Calculated properties

At the r²SCAN+rVV10 level, rutile TiO2 ((001) film at -0.5% biaxial strain, space group P42/mnm) (remark: not checked against measurements) shows a mean titanium–ligand distance of 1.951 Å, a minimum bond length around Ti of 1.946 Å, an effective number of nearest neighbors around Ti of 6, a largest deviation of Ti from its ideal lattice site of 0.00 Å and a largest deviation of O from its ideal lattice site of 0.01 Å.
At the r2SCAN level, Sb-substituted 4H-SiC (P63mc, 2.08% of Si atoms replaced, dopant density 1.0×10²¹ cm⁻³) (dopants: neutral and periodic, site: hexagonal, neighbors: 4 C, lattice: undoped r2SCAN, site symmetry: 3m, SOC: off) (remark: not checked against measurements; another form is close in energy, and other methods may prefer it) shows a height of the Fermi level above the conduction band bottom of 0.335 eV.
According to r²SCAN with HSE06 band edges, an arsenic atom occupying a silicon lattice site in quartz (SiO$_{2}$) in P3$_{2}$21 (growth conditions chosen to minimise the dopant's formation energy, chemical potentials of -1.51 eV (As) and -6.86 eV (Si) referenced to the elements) (remark: not checked against measurements) has a formation energy in the +1 charge state with the Fermi level at the valence band maximum of -2.37 eV, a formation energy in the 0 charge state with the Fermi level at the valence band maximum of 1.87 eV, a formation energy in the -1 charge state with the Fermi level at the valence band maximum of 6.27 eV and a midgap formation energy of 1.53 eV.
At the HSE06 level, copper at an interstitial site in zinc-blende SiGe (chemically ordered alloy, most stable configuration at every charge state) (remark: not checked against measurements) shows a relaxation volume in charge state 0 of 7.4 Å3, a slope of the defect formation energy versus biaxial strain in the (001) plane (tensile positive) for charge state 0 of -51 meV/% and a strain coefficient of the formation energy for uniaxial stress along [110], tension positive, charge state q = 0 of -24 meV/%.
At the r2SCAN level, an O atom (bonded to 3 In and 1 Zn; 3.20 Å from the defect) at interstitial H (charge -1; as a hydroxyl; nearest metals In at 2.6 Å, Zn at 2.6 Å, In at 2.7 Å, In at 2.8 Å and Zn at 2.9 Å) in amorphous mixed oxide of indium, gallium and zinc in the atomic proportions 10:1:1 (remark: such values missed their lab check; a learned potential made the glass; it may ionize in a larger cell; metals trap two of the electrons, and in HSE06 such forms are almost never as stable as charge +1) shows a ¹⁷O quadrupole coupling constant (C_Q) of 3.24 MHz and a η$_{Q}$ of 0.61.
At the harmonic transition-state theory on optB88-vdW//rev-vdW-DF2 level, the reaction CH3NH* → CH3* + NH* on Al-terminated RuAl(100) (remark: the same calculation in rev-vdW-DF2 missed its lab check on barriers) shows a log10 of the forward rate constant in s⁻¹ at 200 °C of -8.2, a log10 of the forward rate constant in s⁻¹ at 300 °C of -4.3, a log10 of the forward rate constant in s⁻¹ at 400 °C of -1.5 and a log10 of the site-normalized backward rate constant in s⁻¹ at unit coverages, 300 °C of -7.0.
At the r²SCAN ΔSCF on r²SCAN+rVV10 geometries level, a surface N atom (bonded to H and 2 Si; 0.3 Å below the adsorbate-free surface's top heavy atom) beside reacted PH3 (split into PH2 (on Si) and H (on N)) on bare β-Si3N4(0001) (coverage 0.67 per nm²) (remark: its lab check passed, but had no case like this; the surface is metastable, as it has a lower form; other products may be lower) shows a N 1s binding energy (referenced to the vacuum level of the adsorbate-free surface, calibrated to one measured line) of 404.06 eV, a N 1s binding energy shift relative to the substrate peak of 1.43 eV, an initial-state part of BE(N 1s) − BE(substrate N 1s) of 1.23 eV and a N 1s final-state shift vs. the substrate line of 0.20 eV.
At the ωB97M-V/SMD//B3LYP-D4 with no outer waters and a literature proton hydration energy level, the acid dissociation [Hf(OH)$_{2}$(H$_{2}$O)$_{6}$]²⁺ ⇌ [Hf(OH)$_{3}$(H$_{2}$O)$_{4}$]⁺ + H$_{2}$O + H⁺ in water (remark: this method missed its lab check; the method's mean absolute error on like measurements is 4.1 log units) shows an acid dissociation constant (pKa) at 25 °C of -1.7 and a standard Gibbs energy of reaction (Δ$_{r}$G°) at 25 °C of -9.7 kJ/mol.
At the r2SCAN level, a hafnium atom occupying a germanium lattice site in α-quartz GeO$_{2}$ (remark: this charge state isn't settled) shows a d$_{min}$(Hf–O), q = +3 of 1.89 Å, a Δr(Hf) from the lattice site, q = +3 of 1.31 Å, a d$_{min}$(Hf–O), q = +1 of 1.90 Å, a Δr(Hf) from the lattice site, q = +1 of 0.77 Å, a d$_{min}$(Hf–O), q = 0 of 1.94 Å and a Δr(Hf) from the lattice site, q = 0 of 0.12 Å.
According to dielectric-dependent range-separated hybrid r²SCAN, an adatom of Au on free-standing monolayer antimonene (buckled honeycomb) (remark: such values missed their lab check) has a (+/0) level relative to the valence band maximum of 0.62 eV, a (+/0) level's depth below the conduction band minimum of 1.90 eV, a position of the +1/0 defect transition level relative to E$_{vac}$ of -5.00 eV, a (0/-) level relative to the valence band maximum of 1.50 eV, a (0/-) level's depth below the conduction band minimum of 1.03 eV and a position of the 0/-1 defect transition level relative to E$_{vac}$ of -4.13 eV.
At the r²SCAN on r²SCAN+rVV10 geometries level, the reaction Si-O + HCl → Si-Cl + H-O of one molecule with one Si-O bond in amorphous phase of Si$_{2}$N$_{2}$O (site-averaged over 2 representative bonds) (remark: barely checked against measurements; a learned potential made the glass; probably about 0.2 eV too low, to judge by coupled cluster on molecules; many such bonds gave no path; the molecule may have easier ways to react; at some sites the attacked bond doesn't fully break) shows a reaction barrier measured from the free molecule and the empty glass of 3.46 eV and an activation energy E$_{a}$ from the lowest-energy pre-reaction state at the bond of 2.12 eV.
According to RPBE ΔSCF on r²SCAN+rVV10 geometries, an O atom (bonded to C and Si, and to Al of the surface; O-C 1.44 Å, O-Si 1.95 Å, O-surface Al 1.85 Å; one of 2 alike) of intact adsorbed Si(OEt)4 on pristine NiAl(110) (adsorption density 1.08 nm⁻²) (remark: its lab check passed, but had no case like this; partly dissociated, with a bond stretched by over 18%) has a binding energy of the O 1s photoemission line (zero at the Fermi level, calibrated using one measured line) of 531.68 eV.
According to r²SCAN+rVV10, a surface Cu atom (bonded to 9 Cu, and to O of the adsorbate; 0.1 Å above the adsorbate-free surface's top heavy atom) beside intact adsorbed CF3COOH on bare Cu(111) (coverage 1.14 per nm²) has a minimum bond distance r$_{min}$(Cu–Cu) of 2.53 Å, a longest Cu–Cu bond length of 2.57 Å and a substrate–adsorbate bond distance d(Cu–O) of 2.12 Å.
At the RPBE//rev-vdW-DF2 level, Ru(10$\bar{1}$1): cyclo[C(CHC)CHCCHCHCH]* → cyclo[C(CHC)CCCHCHCH]* + H* (remark: not checked against measurements) shows a Δ$_{r}$E for separately adsorbed species of -0.17 eV.
At the transition-state theory on r²SCAN+rVV10 level, the reaction Ru(tmm)(CO)3 → Ru(tmm)(CO)2* + CO* (Ru(tmm)(CO)3 = tricarbonyl(trimethylenemethane)ruthenium) at a full inhibitor layer of butanal (bound by butanal → C4H7O* + ½ H2; 4.0 per nm²) on bare W(110) (1.48 nm² cell, gas at 10 Pa) (remark: not checked against measurements; the inhibitors move aside, over an unknown barrier; with estimated vibrations) shows an activation energy of the reaction from the adsorbed state, from the local Arrhenius slope at 250 °C of 0.96 eV, a log10 of the pre-exponential factor for the reaction from the adsorbed state in s⁻¹ at 250 °C of 10.4, a log k (base 10, k in s⁻¹) for the surface reaction from the adsorbed state at 250 °C of 1.2, a base-10 logarithm of the reverse rate coefficient in s⁻¹ at 250 °C of 3.5 and a log10 of the one-way (forward) rate per site in s⁻¹ at 250 °C, with no reverse reaction of -9.1.
According to ωB97M-V//ωB97X-D3(BJ), the gas-phase dissociation NH2Cl⁺ → NHCl⁺ + H (remark: not checked against measurements; a ground state's spin is unsure) has a dissociation energy at 0 K of 4.80 eV.
According to ωB97M(2)//PBE0-D3(BJ), the gas-phase reaction Zr(tBu)(OMe)3 → ZrH(OMe)3 + Me2C=CH2 (remark: not checked against measurements) has a heat of reaction at 298 K (ΔH, negative if exothermic) of 93.1 kJ/mol.
According to RPBE//r²SCAN+rVV10, the reaction Hf(NMe2)4 → Hf(NMe2)3* + NMe2* (dissociative adsorption) on adsorbate-free Rh(111) (0.99 nm² surface cell) (remark: not checked against measurements; its electronic state is in doubt; r2SCAN+rVV10's magnetism here may be an artefact) has an adsorption energy before reaction (negative if bound) of 0.33 eV, a product energy referenced to the separated reactants of 1.03 eV and a ΔE$_{rxn}$ from the separated reactants to the product, at the most favourable site found of 0.47 eV.
At the rev-vdW-DF2 level, Cl atom transfer from adsorbed MoOCl$_{4}$ to the Si-terminated Mo$_{5}$Si$_{3}$(110) surface, leaving MoOCl$_{3}$* (remark: it probably has a faster way to split) shows a Mo-Cl bond length in the transition state (breaking bond) of 3.06 Å, a magnitude of the imaginary frequency at the transition state in the rigid-slab approximation of 84 cm⁻¹, a q$_{Bader}$(ads) at the TS of -2.19 e and a zero-point energy contribution to the forward activation barrier of -0.02 eV.
At the rev-vdW-DF2 level, an adlayer of Al(CH3) on Ir(111) (1.03 nm² cell) (remark: not checked against measurements; at best metastable in rev-vdW-DF2; a forced packing, past saturation) shows a ΔE$_{f}$ per adsorbate at 12.6 nm^-2 vs. Al(s), CH$_{4}$(g), H$_{2}$(g), mean of -0.21 eV.
According to rev-vdW-DF2, the surface step N(CH$_{3}$)$_{3}$* + O* → CH$_{3}$N(CH$_{2}$)CH$_{3}$* + OH* on the (110) face of molybdenum has a C-H bond length in the transition state (breaking bond) of 1.50 Å, a length of the forming H-O bond in the transition state of 1.16 Å, a magnitude of the imaginary frequency at the transition state in the rigid-slab approximation of 1015 cm⁻¹, a q$_{Bader}$(ads) at the TS of -1.08 e and a zero-point energy contribution to the forward activation barrier of -0.15 eV.
At the ωB97M-V//ωB97X-D3(BJ) level, the reactant-complex minimum on the gas-phase potential energy surface for the oxidative addition Ru(CO)$_{4}$ + CH$_{3}$CH$_{2}$I → Ru(C$_{2}$H$_{5}$)I(CO)$_{4}$ (S = 0) (remark: not checked against measurements) shows a relative enthalpy ΔH at 298 K (isolated reactants taken as zero) of -74.2 kJ/mol.
At the r2SCAN level, a Zn atom (bonded to 4 O; 2.70 Å from the defect) at interstitial H (charge -1; as a hydroxyl; nearest metals In at 2.6 Å, Zn at 2.6 Å, In at 2.7 Å, Zn at 2.7 Å and In at 2.8 Å) in amorphous mixed oxide of indium, gallium and zinc in the atomic proportions 5:1:6 (remark: not checked against measurements; a learned potential made the glass; the structure isn't a minimum in HSE06; it may ionize in a larger cell; metals trap two of the electrons, and in HSE06 such forms are almost never as stable as charge +1; without the cell's charged background, about 0.2 eV higher per unit of positive charge; with the core hole its sign may differ) shows an initial-state Zn 1s binding energy relative to the average for zinc in the defect-free film of 0.27 eV and an initial-state Zn 1s core-level binding energy shift relative to the same atom in the defect-free structure of 0.58 eV.
At the r²SCAN+rVV10 level, tetragonal (P42/nmc) Hf$_{0.5}$Zr$_{0.5}$O$_{2}$ co-doped with 9.38 at.% Ga and 9.38 at.% V (cation basis) (relaxed lattice parameters and positions (zero stress), one Hf$_{13}$Zr$_{13}$Ga$_{3}$V$_{3}$O$_{64}$ SQS, no configurational averaging) (remark: this method missed its lab check; the tetragonal cell is distorted, and is tetragonal only on average) shows an average clamped static dielectric constant of 30.4, a lowest principal static κ at fixed strain of 18.4, a middle eigenvalue of the static dielectric tensor at fixed strain of 32.0 and a largest eigenvalue of the static dielectric tensor at fixed strain of 40.8.